Simulation summary

At the RPBE on rescaled r²SCAN geometries level, interstitial He in IrO2 [P42/mnm] (most stable site, He next to 6 O and 2 Ir, He taken from He gas) (remark: not checked against measurements) shows an energy of solution ΔE_sol (ZPE not included) of 2.25 eV and a solution energy including r2SCAN zero-point energy of 2.36 eV.

According to RPBE on r²SCAN geometries, a substitutional gallium impurity at the titanium site in Ru1 Ti1 [Pm-3m] (rich limits set by the pure elements or spontaneous vacancies, ignoring other compounds) (remark: not checked against measurements) has a dissolution energy of Ga from bulk Ga (Ru-rich) of -1.24 eV and a dissolution energy of Ga from bulk Ga (Ti-rich) of 0.25 eV.

According to RPBE on r²SCAN geometries, interstitial Mn in V2N [P-31m] (remark: not checked against measurements) has an E_sol(Mn) vs. bulk Mn of 3.65 eV.

At the PBE0-D3(BJ) on r²SCAN+rVV10 geometries level, one triplet O2 molecule in BSG (Si30B8O72, B:Si = 4:15) (at one cell's lowest site, centred 3.13 Å from the nearest atom of the undisturbed glass, closest contact O to B 3.00 Å) (remark: not checked against measurements; the glass is a bond-switching model; the search can miss sites where the gas takes an electron or reacts) shows an incorporation energy relative to the isolated gas species (negative if bound) of -0.22 eV.

According to PBEsol on r²SCAN geometries, a substitutional iron impurity at the phosphorus site in Mo1 P1 [P-6m2] (rich limits set by the pure elements or spontaneous vacancies, ignoring other compounds) (remark: not checked against measurements) has a dissolution energy of Fe from bulk Fe (Mo-rich) of 1.84 eV and a dissolution energy of Fe from bulk Fe (P-rich) of 3.37 eV.

According to optB86b-vdW on r²SCAN geometries, a substitutional beryllium impurity at the titanium site in B2 Ti1 [P6/mmm] (rich limits set by the pure elements or spontaneous vacancies, ignoring other compounds) (remark: not checked against measurements; may not be converged with the cell's size) has a dissolution energy of Be from bulk Be (Ti-rich) of 4.28 eV and a dissolution energy of Be from bulk Be (B-rich) of 0.99 eV.

According to PBEsol on r²SCAN geometries, an interstitial vanadium atom in Si1 Ti1 [Pnma] (remark: not checked against measurements) has an E_sol(V) vs. bulk V of 4.39 eV.

According to RPBE on r²SCAN geometries, Rh on Ti's site in Ti2AlC [P63/mmc] (remark: not checked against measurements) has a solution energy of Rh relative to bulk Rh and bulk Ti of 1.31 eV.